Compound & Case & Method & Remark & Result \\
\hline
gaseous PH2Me & name: methylphosphine & ωB97M-V//ωB97X-D3(BJ) & not checked against measurements & adiabatic ionisation energy 8.95 eV \\
gaseous GaI3 & name: gallium triiodide & r²SCAN-D4//ωB97X-D3(BJ) & not checked against measurements & adiabatic ionisation energy 9.17 eV; adiabatic EA 2.25 eV \\
gaseous SiH(SiMe3) & name: hydrido(trimethylsilyl)silicon & ωB97M-V//ωB97X-D3(BJ) & not checked against measurements & adiabatic ionisation energy 7.41 eV \\
gaseous RuF(NH2) & name: amidofluororuthenium & ωB97M-V//ωB97X-D3(BJ) & not checked against measurements & adiabatic ionisation energy 8.71 eV; electron affinity (vertical) 1.51 eV; adiabatic EA 1.61 eV; VDE of the anion 1.73 eV \\
gaseous MgBr2 & name: magnesium dibromide & B2GP-PLYP-D3(BJ)//ωB97X-D3(BJ) & not checked against measurements & adiabatic ionisation energy 10.39 eV; electron affinity (vertical) 0.53 eV; adiabatic EA 1.15 eV; VDE of the anion 1.90 eV \\
gaseous GaMe2(NiPr2) & name: (diisopropylamido)dimethylgallium & r²SCAN-D4//ωB97X-D3(BJ) & not checked against measurements & adiabatic ionisation energy 6.76 eV \\
gaseous AsF2Br & name: bromodifluoroarsine & ωB97M-V//ωB97X-D3(BJ) & not checked against measurements & adiabatic ionisation energy 11.05 eV; adiabatic EA 1.43 eV; VDE of the anion 3.65 eV \\
gaseous CuH2 & name: copper dihydride & PBE0-D3(BJ)//ωB97X-D3(BJ) & not checked against measurements; the double hybrid and the other functionals disagree & first adiabatic ionization energy (cation relaxes to a rearranged structure) 6.82 eV; electron affinity (vertical) 1.50 eV; adiabatic EA 2.37 eV \\
gaseous RuO2(OH)2 & name: dihydroxodioxoruthenium & ωB97M-V//ωB97X-D3(BJ) & not checked against measurements & adiabatic ionisation energy 10.28 eV; adiabatic EA 2.71 eV \\
gaseous Ta(NEtMe) & name: (ethylmethylamido)tantalum & PBE0-D3(BJ)//ωB97X-D3(BJ) & not checked against measurements; a ground state's spin is unsure & first adiabatic ionization energy (cation relaxes to a rearranged structure) 6.23 eV \\
gaseous Ga(NH2)3 & name: triamidogallium & PBE0-D3(BJ)//ωB97X-D3(BJ) & not checked against measurements & adiabatic ionisation energy 8.61 eV \\
gaseous CF3CF2CF2CF & - & ωB97M-V//ωB97X-D3(BJ) & not checked against measurements & first adiabatic ionization energy (cation relaxes to a rearranged structure) 9.47 eV \\